First-principles data

crystal	symmetry	functional	heat of formation [eV/atom]
RbPuVF6	Imma	r2SCAN+U	-3.50
Mo2NdCsO8	No. 164	r²SCAN	-2.58
1T-Sc2CCl2	P-3m1	r2SCAN+rVV10	-1.88
InAu2Ba3	No. 123	r²SCAN	-0.68
InZnAuLa	No. 216	r²SCAN	-0.60
InRuNb6	No. 200	r²SCAN	-0.15
BaLa2S4	I-42d	r2SCAN+rVV10	-2.52
TlIn2GaBr4	P2/m	r2SCAN+rVV10	-0.67
Lu4SiSe3	No. 139	r²SCAN	-1.66
Ba2PdSi3	Fmmm	r²SCAN	-0.65
Zn5Rh2Ba	No. 71	r²SCAN	-0.32
C21H16Cl2O	No. 2	r2SCAN+rVV10	-0.06